Simulation summary

hexagonal La2O3 (space group P-3m1), La-site Y complexed with a H interstitial (Y_La–H_i), charge 0, spin 1/2, about Cs symmetry, nucleus: La with 7 O at 2.35 to 2.74 Å, 4.81 Å from the atom with the most spin, mean of 2 alike; r²SCAN on HSE06 geometries (remark: this charge is never the stable one; the isotropic part lacks core polarization); isotropic part of the ¹³⁹La hyperfine tensor: 26.7 MHz; lanthanum-139 axial hyperfine parameter b (with A∥ = a + 2b): 4.07 MHz